{"formula": "magnesium niobium oxide Mg6NbO8", "sg": "Cmmm, #65", "xc": "an independent-particle absorption spectrum (r2SCAN, shifted to G0W0's gap)", "computed absorption onset relative to the band gap [eV]": 2.19, "optical anisotropy Δn (589 nm)": 0.272, "589 nm refractive index": 1.87}
{"formula": "lanthanum molybdenum oxide La5Mo2O12", "sg": "C2, #5", "xc": "r2SCAN+U", "computed absorption onset relative to the band gap [eV]": 0.11, "optical anisotropy Δn (589 nm)": 0.189, "589 nm refractive index": 2.29}
{"formula": "orthorhombic germanium monosulfide", "sg": "Pnma, #62", "xc": "an independent-particle absorption spectrum (r2SCAN+D4, shifted to HSE06's gap)", "computed absorption onset relative to the band gap [eV]": 0.70, "optical anisotropy Δn (589 nm)": 0.171, "589 nm refractive index": 3.66, "experiment": "refractive index = 3.48 (at 589 nm)"}
{"formula": "gallium monoxide", "sg": "Pbca, #61", "case": "gap: G0W0, wavelength: 589, thickness: 500", "xc": "an independent-particle absorption spectrum (r2SCAN, shifted to G0W0's gap)", "computed absorption onset relative to the band gap [eV]": 0.02, "589 nm refractive index": 1.98, "optical anisotropy Δn (589 nm)": 0.140}
{"formula": "KInBr2", "sg": "P21/m", "case": "gap: HSE06, wavelength: 589, thickness: 500", "xc": "an independent-particle absorption spectrum (r2SCAN+rVV10, shifted to HSE06's gap)", "computed absorption onset relative to the band gap [eV]": 0.00, "optical anisotropy Δn (589 nm)": 0.836}
{"formula": "Li2C2O4", "sg": "P21/c", "case": "gap: HSE06, wavelength: 589, thickness: 500", "xc": "an independent-particle absorption spectrum (r2SCAN, shifted to HSE06's gap)", "computed absorption onset relative to the band gap [eV]": 0.20, "589 nm refractive index": 1.66, "optical anisotropy Δn (589 nm)": 0.227}
{"formula": "nickel palladium oxide NiPdO3", "sg": "R-3, #148", "case": "gap: own, wavelength: 496, thickness: 200", "xc": "r2SCAN+U", "computed absorption onset relative to the band gap [eV]": 0.14, "496 nm refractive index": 3.78, "optical anisotropy Δn (496 nm)": 0.789}
{"formula": "cubic pyrochlore cadmium pyroniobate", "case": "gap: HSE06, wavelength: 589, thickness: 500", "xc": "an independent-particle absorption spectrum (r2SCAN, shifted to HSE06's gap)", "computed absorption onset relative to the band gap [eV]": 0.51, "589 nm refractive index": 2.36, "optical anisotropy Δn (589 nm)": 0.000}